Calculated properties

r2SCAN predicts that NiSe2 (P-3m1) has an average DOS within approximately ±0.2 eV of the Fermi level of 0.436 states/eV per atom and a mean Fermi speed of 4.963 10⁵ m/s.
r2SCAN gives the (100) face of YPt3P (I4mm) (slab thickness = 7.9 Å) an average DOS within approximately ±0.2 eV of the Fermi level of 0.521 states/eV per atom.